Simulation summary

tetragonal SrTiO3, Vac_O–Vac_Ti center, charge -1, spin 1/2, on the O site with 4 Sr and 2 Ti at a mean 2.49 Å, about C1 symmetry, nucleus: Ti with 6 O at 1.85 to 2.08 Å, 3.94 Å from the atom with the most spin by DD-PBE0 on HSE06 geometries (remark: this charge is never the stable one; some of the distortion may be the host's own) → ⁴⁷Ti Fermi contact term a_iso 0.75 MHz, A_dip(⁴⁷Ti) (A∥ = A_iso + 2A_dip) -0.14 MHz, e²qQ/h of ⁴⁷Ti 6.90 MHz, Voronoi spin population of the atom -0.005 electrons
RuO2 on I-precovered Ru(0001) (5.9 I/nm²), 1.02 nm² cell by optB88-vdW//rev-vdW-DF2 (remark: the same calculation in rev-vdW-DF2 missed its lab check on clean surfaces) → Ead (negative = bound) -3.98 eV, change in adsorption energy relative to the clean surface (positive = weaker binding) 0.98 eV
Cl* + Si2H6* → HCl* + SiH3SiH2* on Si-terminated C54-structured TiSi2(111) by harmonic transition-state theory on r²SCAN+rVV10//rev-vdW-DF2 (remark: the same calculation in rev-vdW-DF2 missed its lab check on barriers; only an estimate, as no saddle converged) → log10 of the forward rate constant in site⁻¹ s⁻¹ at 200 °C and unit coverages 1.1, log10 of the forward rate constant in site⁻¹ s⁻¹ at 300 °C and unit coverages 3.1, log10 of the forward rate constant in site⁻¹ s⁻¹ at 400 °C and unit coverages 4.6, log10 of the reverse rate constant in s⁻¹ at 300 °C, per site at unit coverages 8.8
MoSi2 in I4/mmm, tetragonal, Ta_Mo by LAK + defect scattering theory (remark: not checked against measurements; only the initial slope, as a whole at.% may add far less; may not be converged with the cell's size) → Δρ0,avg/c in the dilute limit 32.4 μΩ cm per at.%